{"compound": "D022 TaNi₃", "method": "r²SCAN", "bulk modulus B0 [GPa]": 243}
{"compound": "AlBP2", "space_group": "P3m1", "system": "-0.5% biaxial strain in the (11-20) plane", "method": "r²SCAN", "conduction-band effective mass [m_0]": 0.29}